Calculated properties

We ran r2SCAN ΔSCF on an O atom (neighbours Zn at 1.92 Å (which has 5 O), In at 2.04 Å (6 O), In at 2.09 Å (6 O); 3.72 Å from the defect) at interstitial H (charge -1; as H on metal; nearest metals Zn at 1.7 Å, Zn at 1.8 Å, In at 2.6 Å, In at 2.9 Å and Ga at 3.0 Å) in amorphous In-Ga-Zn-O (In:Ga:Zn = 5:1:6) (remark: not checked against measurements; a learned potential made the glass; usually not the lowest form at this charge; without the cell's charged background, about 0.2 eV higher per unit of positive charge) and found that its O 1s XPS binding energy shift vs. the mean over O atoms in the defect-free film is -0.31 eV. When an O atom (neighbours Ga at 1.85 Å (which has 4 O), In at 2.15 Å (6 O), In at 2.18 Å (6 O); 3.21 Å from the defect) at an O vacancy (charge 0; the missing O was bonded to 2 In and 1 Ga; nearest metals Ga at 1.6 Å, In at 1.9 Å, In at 2.6 Å, In at 3.5 Å and In at 3.7 Å) in amorphous In-Ga-Zn-O (In:Ga:Zn = 3:1:1) is calculated with LAK ΔSCF on r2SCAN geometries (remark: not checked against measurements; a learned potential made the glass; it may ionize in a larger cell), the O 1s XPS binding energy shift vs. the mean over O atoms in the defect-free film is 0.52 eV.